Q: What does rSCAN give for SrMgGe4 (space group P6/mmm) (remark: doubtful: it includes the strain energy of another functional's geometry)?
A: The energy of formation is -0.17 eV per atom.

Q: What does MS-B86bl give for trigonal Cd2Mg4Se3Te3 (space group #156)?
A: The energy of formation is -0.89 eV per atom.

Task: estimate the PET-OMat-S (machine-learned potential) result for trigonal Nb2RhCu3Al2 (space group #156).
Answer: bulk modulus 153 GPa

Task: estimate the HSE result for hexagonal Ti5Ge (space group #189).
Answer: calculated band gap 0.00 eV